Crystal  Symmetry  Method  Remark  ΔH_f [eV/atom]
DyHBr₂  #194  r²SCAN+D3(BJ)  -  -1.79
TaNbNi  Ima2  LDA  doubtful: it includes the strain energy of another functional's geometry  -0.20
BaGa3Sn  I4mm  PBEsol  -  -0.46
Zn₂MgC₃N₆  #12  r2SCAN  -  -0.34